## Cu3YLa (Cmcm, #63)
r2SCAN results
R at λ = 450 nm: 43 %
R at λ = 550 nm: 60 %
R at λ = 633 nm: 71 %
R at λ = 650 nm: 72 %

## Ca2Ni4IrSb3 (P-4m2)
r2SCAN results
Bader partial charge averaged over Ca sites: 1.42 e
Bader partial charge averaged over Ni sites: -0.29 e
Bader partial charge averaged over Ir sites: -0.88 e
Bader partial charge averaged over Sb sites: -0.27 e

## CuNa2P (Cmcm, #63)
r2SCAN results
B/G ratio: 1.63
longitudinal sound velocity: 4.77 km s⁻¹
transverse speed of sound: 2.77 km s⁻¹
Debye-averaged speed of sound: 3.08 km s⁻¹
Debye characteristic temperature: 341 K
glass limit of κ_lat: 0.80 W/mK

## Sn2MgSe4 (C2, #5)
r²SCAN+rVV10 results
band gap pressure coefficient: -546 meV/GPa
computed V(dE_g/dV): 9.56 eV
computed hydrostatic deformation potential of the lowest direct gap (dE/d ln V): 3.84 eV
bulk modulus: 17.5 GPa